compound & space group & method & calculated least direct gap [eV] & calculated band gap with spin-orbit coupling [eV] \\
\hline
CsLi2Sb & Pmmn & HSE06 & 1.45 & 1.39 \\